First-principles data

## non-crystalline HfO₂ with 6.7 surface OH groups per square nanometer, reaction [C6H5FN]* + HfCl4 → Cl* + [C6H5FN]HfCl3 at a full inhibitor layer of FC6H4NH2 (bound by FC6H4NH2 + OH* → C6H5NF* + H2O; 3.3 per nm²), 1.19 nm² cell, gas at 10 Pa
transition-state theory on r2SCAN+rVV10 results
remark: not checked against measurements; from a constrained structure, not a true saddle; one patch of a glass that a learned potential made; the constraint may raise the top; with estimated vibrations
lg(A/s⁻¹) for the forward reaction of the adsorbed reactant, T = 250 °C: 13.1
log10 of the forward rate constant from the adsorbed state (s⁻¹) at 250 °C: 6.8